According to HSE06 hybrid DFT, Hf2S (space group P6_3/mmc) (ε_biax = -1.2% in the (10-10) plane) has a computed Eg of 0.00 eV. According to DFT (PBEsol), BaAg2Zn (space group R-3m) has a bulk modulus B of 44 GPa.